DFT results

ZnSe (space group P42/mnm), (110) surface, 12.1 Å film by PBEsol (remark: doubtful: the cell's symmetry or starting geometry may have kept it from a lower structure) => work function 4.84 eV; vs experimental value: ZnSe (F-43m): work function 4.84 eV
palladium silicide Pd₄Si (space group P4/nbm) by HSE06 => calculated band gap 0.00 eV
Hf₂S₃Se (space group Pm), free-standing 2D crystal, 4 layers by HSE06+D3 => mean distance to the nearest neighbour 2.551 Å, height between the outermost atoms 21.16 Å, mean spacing of the layers 6.044 Å
PtNiCuAl (space group Pmmm), Mn substituting for Ni, 1 in 8 by PBEsol => substitution energy 0.78 eV
tin platinum sulfide SnPt₃S₈ (space group P2/m), free-standing 2D crystal, 2 layers by HSE12s => calculated band gap 2.17 eV
scandium ruthenium silver carbide Sc₂RuAgC (space group P4/mmm) by LDA => density of states within about 0.4 eV of the Fermi level 0.538 states/eV per atom
francium lithium zinc selenide FrLiZnSe₂ (space group I4̄m2) by PET-MAD-S 1.6 (machine-learned potential) => volume 27.4 Å³/atom
Ca4Au5In (space group P4/mmm) by r2SCAN+SOC => calculated band gap 0.00 eV